First-principles data

At the DFT (r2SCAN) level, monoclinic Y₂CrCo₂Al [C2/m] (remark: doubtful: it includes the strain energy of another functional's geometry) shows an energy of mixing from Y2Cr3Al and Y2Co3Al in the R-3m structure of -93.03 meV/atom.